[r2SCAN] KBeP (Pnma): nearest-neighbour bond length d(Be–P) = 2.11 Å, nearest-neighbour bond length d(K–Be) = 3.23 Å
[r2SCAN] TbNi2Sb2 (P4/nmm, No. 129): nearest-neighbour bond length d(Ni–Sb) = 2.45 Å, nearest-neighbour bond length d(Tb–Ni) = 3.20 Å
[r2SCAN] Sr2MgPd2Al (Ibam): nearest-neighbour bond length d(Pd–Al) = 2.56 Å, nearest-neighbour bond length d(Mg–Pd) = 2.72 Å, nearest-neighbour bond length d(Sr–Pd) = 3.18 Å
[r2SCAN] CoRh6Pt (C2/m, No. 12): first-neighbor distance r(Rh–Rh) = 2.62 Å, nearest-neighbour bond length d(Co–Rh) = 2.63 Å, nearest-neighbour bond length d(Rh–Pt) = 2.69 Å
[r²SCAN+rVV10] AgAlI4 (I-4): nearest-neighbour bond length d(Al–I) = 2.55 Å, nearest-neighbour bond length d(Ag–I) = 2.83 Å
[r²SCAN+rVV10] CsZn2Br5 (P21/m, No. 11): nearest-neighbour bond length d(Zn–Br) = 2.29 Å, nearest-neighbour bond length d(Cs–Br) = 3.65 Å
[r²SCAN+rVV10] Rb5Nb2S4Cl9 (Immm, No. 71): first-neighbor distance r(S–S) = 2.01 Å, nearest-neighbour bond length d(Nb–S) = 2.50 Å, nearest-neighbour bond length d(Nb–Cl) = 2.53 Å, nearest-neighbour bond length d(Rb–Cl) = 3.17 Å
[r²SCAN+U] Ba2MnSi2O7 (P42/mnm): nearest-neighbour bond length d(Si–O) = 1.60 Å, nearest-neighbour bond length d(Mn–O) = 2.06 Å, nearest-neighbour bond length d(Ba–O) = 2.62 Å
[r2SCAN] ZrV2Fe9 (R-3m, No. 166): first-neighbor distance r(Fe–Fe) = 2.35 Å, nearest-neighbour bond length d(V–Fe) = 2.77 Å, nearest-neighbour bond length d(Zr–Fe) = 2.81 Å
[r²SCAN+U] Li4CoCr3O8 (P2/m, No. 10): nearest-neighbour bond length d(Co–O) = 1.94 Å, nearest-neighbour bond length d(Cr–O) = 1.98 Å, nearest-neighbour bond length d(Li–O) = 2.08 Å
[r2SCAN] NbNi12Si3 (P4/mmm, No. 123): nearest-neighbour bond length d(Ni–Si) = 2.42 Å, first-neighbor distance r(Ni–Ni) = 2.45 Å, nearest-neighbour bond length d(Nb–Ni) = 2.49 Å
[r²SCAN+U] Rb4CaMn3F12 (Im-3m, No. 229): nearest-neighbour bond length d(Mn–F) = 2.08 Å, nearest-neighbour bond length d(Ca–F) = 2.21 Å, nearest-neighbour bond length d(Rb–F) = 3.04 Å
[r2SCAN] Mg2Pd4Pt3 (C2/m, No. 12): first-neighbor distance r(Pt–Pt) = 2.73 Å, nearest-neighbour bond length d(Mg–Pd) = 2.74 Å, nearest-neighbour bond length d(Mg–Pt) = 2.74 Å, nearest-neighbour bond length d(Pd–Pt) = 2.76 Å
[r²SCAN+rVV10] La2NiSb (Pnma): first-neighbor distance r(Ni–Ni) = 2.55 Å, nearest-neighbour bond length d(La–Ni) = 2.70 Å, nearest-neighbour bond length d(Ni–Sb) = 2.71 Å
[r2SCAN] Sr2CaZn3 (P4/mmm, No. 123): nearest-neighbour bond length d(Ca–Zn) = 3.17 Å, nearest-neighbour bond length d(Sr–Zn) = 3.34 Å
[r2SCAN] Ni2RhS4 (Imma, No. 74): nearest-neighbour bond length d(Ni–S) = 2.17 Å, nearest-neighbour bond length d(Rh–S) = 2.34 Å